ordered Hg₀.₂₅Mg₀.₃₇₅Zn₀.₃₇₅S₀.₅Se₀.₅ in #1 | mBJ | electron effective mass: 0.25 m0
ordered Al₀.₆₂₅Ga₀.₃₇₅Te₀.₃₇₅Se₀.₃₇₅S₀.₂₅ in #6 | DFT-r2SCAN | electron effective mass: 0.50 m0